{"compound": "tetragonal Ni2 Zn3", "space_group": "P4/mmm, #123", "method": "DFT-r2SCAN", "states at the Fermi level [per eV per atom]": 0.42}
{"compound": "orthorhombic La3 Sb1 Sn1", "space_group": "Cmmm, #65", "method": "r2SCAN+rVV10", "states at the Fermi level [per eV per atom]": 0.35}
{"compound": "tetragonal Al3 Ca1 Ni1", "space_group": "I4mm, #107", "method": "DFT-r2SCAN", "states at the Fermi level [per eV per atom]": 0.45}
{"compound": "hexagonal B4 Nb1 U1", "space_group": "P6/mmm, #191", "method": "DFT-r2SCAN", "states at the Fermi level [per eV per atom]": 0.37}
{"compound": "PuRh3", "space_group": "Pm-3m", "method": "DFT-r2SCAN", "states at the Fermi level [per eV per atom]": 0.83}
{"compound": "tetragonal Bi1 Ca1 La1", "space_group": "I4/mmm, #139", "method": "r2SCAN+rVV10", "states at the Fermi level [per eV per atom]": 0.63}
{"compound": "tetragonal Al3 Co2 Rh1", "space_group": "P4/mmm, #123", "method": "DFT-r2SCAN", "states at the Fermi level [per eV per atom]": 0.21}
{"compound": "tetragonal In4 Ti2 Zr1", "space_group": "I4/mmm, #139", "method": "DFT-r2SCAN", "states at the Fermi level [per eV per atom]": 0.68}
{"compound": "rhombohedral Ga1 La1 Ni1 Pd1", "space_group": "R3m, #160", "method": "DFT-r2SCAN", "states at the Fermi level [per eV per atom]": 0.63}
{"compound": "monoclinic Au1 Pd1 Pt1", "space_group": "C2/m, #12", "method": "DFT-r2SCAN", "states at the Fermi level [per eV per atom]": 0.91}
{"compound": "tetragonal Au1 Ca4 Mg3", "space_group": "P4/mmm, #123", "method": "DFT-r2SCAN", "states at the Fermi level [per eV per atom]": 0.76}
{"compound": "orthorhombic Pd3 Pt1 Sb2", "space_group": "Cmc21, #36", "method": "DFT-r2SCAN", "states at the Fermi level [per eV per atom]": 0.23}
{"compound": "Zn3GaO4", "space_group": "I-42m", "method": "DFT-r2SCAN", "states at the Fermi level [per eV per atom]": 0.098}
{"compound": "tetragonal Ge1 Sc1 Zr1", "space_group": "I4/mmm, #139", "method": "DFT-r2SCAN", "states at the Fermi level [per eV per atom]": 0.90}
{"compound": "monoclinic Sc1 Zr2", "space_group": "C2/m, #12", "method": "DFT-r2SCAN", "states at the Fermi level [per eV per atom]": 0.87}
{"compound": "cubic B12 K1 Y1", "space_group": "Fm-3m, #225", "method": "DFT-r2SCAN", "states at the Fermi level [per eV per atom]": 0.046}
{"compound": "tetragonal Ca1 Pt2 Ti1", "space_group": "P4/mmm, #123", "method": "DFT-r2SCAN", "states at the Fermi level [per eV per atom]": 0.66}
{"compound": "tetragonal Al2 Co1 Fe1", "space_group": "I4/mmm, #139", "method": "DFT-r2SCAN", "states at the Fermi level [per eV per atom]": 0.22}
{"compound": "tetragonal In3 Sn1 Sr2 Zn4", "space_group": "P-4m2, #115", "method": "DFT-r2SCAN", "states at the Fermi level [per eV per atom]": 0.34}
{"compound": "Ag3Sc3TiTe8", "space_group": "R-3m", "method": "r2SCAN+rVV10", "states at the Fermi level [per eV per atom]": 0.061}
{"compound": "SrPd3In2", "space_group": "P6/mmm", "method": "DFT-r2SCAN", "states at the Fermi level [per eV per atom]": 0.22}
{"compound": "tetragonal Cu2 La1 P1 Si1", "space_group": "I4mm, #107", "method": "DFT-r2SCAN", "states at the Fermi level [per eV per atom]": 0.20}
{"compound": "CaMg3Ag4", "space_group": "P4/mmm", "method": "DFT-r2SCAN", "states at the Fermi level [per eV per atom]": 0.35}
{"compound": "CuAl4", "space_group": "I4/m", "method": "DFT-r2SCAN", "states at the Fermi level [per eV per atom]": 0.33}
{"compound": "K3Cu8S6", "space_group": "C2/m", "method": "DFT-r2SCAN", "states at the Fermi level [per eV per atom]": 0.34}
{"compound": "rhombohedral Au4 In1 Zn2", "space_group": "R-3m, #166", "method": "DFT-r2SCAN", "states at the Fermi level [per eV per atom]": 0.26}
{"compound": "Er2Au", "space_group": "Pnma", "method": "DFT-r2SCAN", "states at the Fermi level [per eV per atom]": 0.79}
{"compound": "EuOs4Sb12", "space_group": "Im-3", "method": "r2SCAN+rVV10", "states at the Fermi level [per eV per atom]": 0.78}
{"compound": "tetragonal Ag1 Sc5 Zn4", "space_group": "P4/mmm, #123", "method": "DFT-r2SCAN", "states at the Fermi level [per eV per atom]": 0.74}
{"compound": "orthorhombic Ga3 Mg3 Sn1", "space_group": "Cmmm, #65", "method": "DFT-r2SCAN", "states at the Fermi level [per eV per atom]": 0.30}
{"compound": "orthorhombic Co2 P12 Re5", "space_group": "Pnnm, #58", "method": "DFT-r2SCAN", "states at the Fermi level [per eV per atom]": 0.24}
{"compound": "orthorhombic Rh5 Si1 Zr2", "space_group": "Pbam, #55", "method": "DFT-r2SCAN", "states at the Fermi level [per eV per atom]": 0.43}